{"formula": "CsOH·3H2O (1 0 -1) surface", "sg": "P21/c, No. 14", "case": "terminated by H over CsH, from the bulk band edges", "xc": "HSE06", "electron affinity [eV]": 0.28}
{"formula": "ramsdellite TiO2 (0 0 1) surface", "case": "terminated by O over O and Ti, from the bulk band edges", "xc": "r2SCAN", "electron affinity [eV]": 4.89, "measured": "TiO2 (phase not stated): electron affinity 4 eV"}
{"formula": "SrMg5P4", "sg": "P-3m1", "case": "(10-10) surface, ending in half a plane of Mg2P2 over half a plane of Mg2P2 and SrMg, from the bulk band edges", "xc": "r2SCAN", "electron affinity [eV]": 3.60}
{"formula": "Mg6HfS8 (1 0 0) surface", "sg": "Fm-3m, No. 225", "case": "terminated by Mg2HfS4 over Mg4S4, from the bulk band edges", "xc": "HSE06", "electron affinity [eV]": 2.79}
{"formula": "YGaF6", "sg": "Fm-3m", "case": "(110) surface, ending in 2 F over YGaF2, from the bulk band edges", "xc": "r2SCAN", "electron affinity [eV]": 4.32}
{"formula": "Zn2SeS", "sg": "R3m", "case": "(01-18) surface, ending in Zn2SeS over Zn2SeS, from the bulk band edges", "xc": "HSE06", "electron affinity [eV]": 3.70}
{"formula": "Ba3NiSb2O9", "sg": "P63/mmc", "case": "(10-10) surface, ending in half a plane of Ba2Ni2 over O, from the bulk band edges", "xc": "r2SCAN+U", "electron affinity [eV]": 1.59}
{"formula": "AgAuCl4 (1 0 0) surface", "sg": "C2/c, No. 15", "case": "terminated by Cl over Cl and AgAu, from the bulk band edges", "xc": "HSE06", "electron affinity [eV]": 5.88}
{"formula": "Ca2NI", "sg": "P63/mmc", "case": "(0001) surface, ending in half a plane of I over Ca, from the bulk band edges", "xc": "HSE06", "electron affinity [eV]": 2.84}
{"formula": "Ca5Cu6O12 (0 0 1) surface", "sg": "P2/c, No. 13", "case": "terminated by Cu over O and Ca, from the bulk band edges", "xc": "r2SCAN", "electron affinity [eV]": 3.84}
{"formula": "AuV2S4 (0 1 0) surface", "sg": "Imm2, No. 44", "case": "terminated by a half-occupied layer of Au over 2 S, from the bulk band edges", "xc": "r2SCAN", "electron affinity [eV]": 4.69}
{"formula": "Cu2MgIn2S5", "sg": "Cm", "case": "(20-1) surface, ending in half a plane of Cu over S, from the bulk band edges", "xc": "HSE06", "electron affinity [eV]": 5.23}
{"formula": "Cu3PSe3S", "sg": "Cm", "case": "(110) surface, ending in half a plane of Cu over Se, Cu and S, from the bulk band edges", "xc": "HSE06", "electron affinity [eV]": 3.94}
{"formula": "ZnVO3", "sg": "P-1", "case": "(010) surface, ending in O over VO, from the bulk band edges", "xc": "r2SCAN", "electron affinity [eV]": 4.63}
{"formula": "CoP2O6 (0 0 1) surface", "sg": "C2/c, No. 15", "case": "terminated by 2 O over O and P, from the bulk band edges", "xc": "r2SCAN+U", "electron affinity [eV]": 5.14}
{"formula": "USb2O6 (1 1 -1) surface", "sg": "C2/m, No. 12", "case": "terminated by 2 O over O, from the bulk band edges", "xc": "r2SCAN+rVV10", "electron affinity [eV]": 4.86}